Computed values

ZnTe (F-43m) with Al replacing 1.56% of the Zn atoms (2.8×10²⁰ cm⁻³), periodic array of neutral dopants, at the undoped r2SCAN+rVV10 lattice, no spin-orbit coupling by r2SCAN meta-GGA (remark: the same calculation in HSE06 missed its lab check; the sampled k-points may miss some valleys) -> Fermi energy referenced to the VBM 2.328 eV, energy upshift ΔE of the fundamental absorption edge 0.516 eV, optical effective mass of the conduction electrons 0.235 m₀, ω_p (unscreened) 1.28 eV
Se-substituted GaAlAs2 (P-4m2, 6.25% of the As sublattice, dopant concentration 1.4×10²¹ cm⁻³), ordered alloy, periodic array of neutral dopants, at the undoped r2SCAN lattice, no spin-orbit coupling by HSE06 on r²SCAN geometries (remark: this method missed its lab check; the sampled k-points may miss some valleys) -> Fermi energy referenced to the VBM 2.321 eV, energy upshift ΔE of the fundamental absorption edge 0.468 eV, optical effective mass of the conduction electrons 0.364 m₀, ω_p (unscreened) 2.28 eV
GaSb (F-43m) with Sn replacing 1.56% of the Ga atoms (2.7×10²⁰ cm⁻³), periodic array of neutral dopants, at the undoped r2SCAN+rVV10 lattice, no spin-orbit coupling by r2SCAN meta-GGA (remark: the same calculation in HSE06 missed its lab check; the sampled k-points may miss some valleys) -> Fermi energy referenced to the VBM 0.915 eV, energy upshift ΔE of the fundamental absorption edge 0.441 eV, optical effective mass of the conduction electrons 0.156 m₀, ω_p (unscreened) 1.56 eV
Sn-doped GaP (F-43m, 6.25% of Ga sites substituted, 1.5×10²¹ cm⁻³), periodic array of neutral dopants, at the undoped r2SCAN lattice, no spin-orbit coupling by TASK on r²SCAN geometries (remark: the same calculation in HSE06 missed its lab check; the sampled k-points may miss some valleys) -> Fermi energy referenced to the VBM 2.514 eV
AlP (F-43m) with Sn replacing 3.12% of the Al atoms (7.6×10²⁰ cm⁻³), periodic array of neutral dopants, at the undoped r2SCAN lattice, no spin-orbit coupling by TASK on r²SCAN geometries (remark: the same calculation in HSE06 missed its lab check) -> Fermi energy referenced to the VBM 2.788 eV, optical effective mass of the conduction electrons 0.460 m₀, ω_p (unscreened) 1.51 eV
CdTe (F-43m) with I replacing 1.56% of the Te atoms (2.3×10²⁰ cm⁻³), periodic array of neutral dopants, at the undoped r2SCAN+rVV10 lattice, no spin-orbit coupling by TASK on r²SCAN geometries (remark: the same calculation in HSE06 missed its lab check) -> Fermi energy referenced to the VBM 2.621 eV, energy upshift ΔE of the fundamental absorption edge 0.709 eV, optical effective mass of the conduction electrons 0.300 m₀, ω_p (unscreened) 1.02 eV
Zn2SnO4 (P4122) doped to 1.5×10²¹ cm⁻³ with F on the O sublattice (3.12% of sites), periodic array of neutral dopants, site beside 3 Zn and 1 Sn, at the undoped r2SCAN lattice, site symmetry 1, no spin-orbit coupling by HSE06 on r²SCAN geometries (remark: this method missed its lab check; another form is close in energy, and other methods may prefer it) -> Fermi energy referenced to the VBM 4.421 eV, energy upshift ΔE of the fundamental absorption edge 1.194 eV, optical effective mass of the conduction electrons 0.448 m₀, ω_p (unscreened) 2.18 eV
wurtzite CdS (P63mc) with I on 2.78% of the S sites (5.5×10²⁰ cm⁻³), periodic array of neutral dopants, at the undoped r2SCAN+rVV10 lattice, no spin-orbit coupling by r2SCAN meta-GGA (remark: the same calculation in HSE06 missed its lab check) -> Fermi energy referenced to the VBM 2.600 eV, energy upshift ΔE of the fundamental absorption edge 1.084 eV, optical effective mass of the conduction electrons 0.377 m₀, ω_p (unscreened) 1.42 eV
anatase TiO2:W (I41/amd) with W_Ti on 3.12% of Ti sites, 9.1×10²⁰ cm⁻³, periodic array of neutral dopants, at the undoped r2SCAN lattice, no spin-orbit coupling by r2SCAN meta-GGA (remark: the same calculation in HSE06 missed its lab check; the Fermi level is uncertain) -> Fermi energy referenced to the VBM 3.073 eV
Si-doped MgZnO2 (Pmc2₁), 6.25% Si_Zn, 1.3×10²¹ cm⁻³, ordered alloy, periodic array of neutral dopants, at the undoped r2SCAN lattice, no spin-orbit coupling by HSE06 on r²SCAN geometries (remark: this method missed its lab check) -> Fermi energy referenced to the VBM 5.142 eV, energy upshift ΔE of the fundamental absorption edge 1.327 eV, optical effective mass of the conduction electrons 0.556 m₀, ω_p (unscreened) 2.56 eV
Ta-doped β-Ga2O3 (C2/m, 4.17% of Ga sites substituted, 1.6×10²¹ cm⁻³), periodic array of neutral dopants, site beside 6 O, at the undoped r2SCAN lattice, site symmetry m, no spin-orbit coupling by HSE06 on r²SCAN geometries (remark: this method missed its lab check) -> Fermi energy referenced to the VBM 5.495 eV, energy upshift ΔE of the fundamental absorption edge 1.370 eV, optical effective mass of the conduction electrons 0.464 m₀, ω_p (unscreened) 2.17 eV
Cl-doped MgZnO2 (Pmc2₁), 6.25% Cl_O, 2.6×10²¹ cm⁻³, ordered alloy, periodic array of neutral dopants, site beside 2 Mg and 2 Zn, at the undoped r2SCAN lattice, site symmetry m, no spin-orbit coupling by HSE06 on r²SCAN geometries (remark: this method missed its lab check; another form is close in energy, and other methods may prefer it) -> Fermi energy referenced to the VBM 5.416 eV, energy upshift ΔE of the fundamental absorption edge 1.600 eV, optical effective mass of the conduction electrons 0.550 m₀, ω_p (unscreened) 2.58 eV
InAs (F-43m) with Hf on 3.12% of the In sites (5.6×10²⁰ cm⁻³), periodic array of neutral dopants, at the undoped r2SCAN+rVV10 lattice, no spin-orbit coupling by TASK on r²SCAN geometries (remark: the same calculation in HSE06 missed its lab check; the band is ill-defined, so it's taken as rigid; the sampled k-points may miss some valleys; dopant states pin the Fermi level, so the carrier count is an estimate) -> Fermi energy referenced to the VBM 1.756 eV, energy upshift ΔE of the fundamental absorption edge 1.157 eV
CdTe (F-43m) with Cl replacing 6.25% of the Te atoms (9.0×10²⁰ cm⁻³), periodic array of neutral dopants, at the undoped r2SCAN+rVV10 lattice, no spin-orbit coupling by HSE06 on r²SCAN geometries (remark: this method missed its lab check; the Fermi level is uncertain; the sampled k-points may miss some valleys) -> Fermi energy referenced to the VBM 2.530 eV, energy upshift ΔE of the fundamental absorption edge 1.125 eV
AlAs (F-43m) with Si on 1.56% of the Al sites (3.4×10²⁰ cm⁻³), periodic array of neutral dopants, at the undoped r2SCAN lattice, no spin-orbit coupling by HSE06 on r²SCAN geometries (remark: this method missed its lab check) -> Fermi energy referenced to the VBM 2.264 eV, optical effective mass of the conduction electrons 0.376 m₀, ω_p (unscreened) 1.12 eV
InSb (F-43m) with Se replacing 6.25% of the Sb atoms (9.0×10²⁰ cm⁻³), periodic array of neutral dopants, at the undoped r2SCAN+rVV10 lattice, no spin-orbit coupling by HSE06 on r²SCAN geometries (remark: this method missed its lab check; the Fermi level is uncertain; the sampled k-points may miss some valleys) -> Fermi energy referenced to the VBM 1.314 eV, energy upshift ΔE of the fundamental absorption edge 1.097 eV